Simulation summary

We ran PBEsol on CoTiNi2Ge4 (#6) (biaxial ε_∥ = +2%, (100) plane) and found that its volume is 14.2 Å³ per atom.
We ran LDA on MoAl (#65) (constrained to the TaAl lattice) and found that its density of states within about 0.2 eV of the Fermi level is 0.899 states/eV per atom and its mean Fermi velocity is 5.314 10⁵ m/s.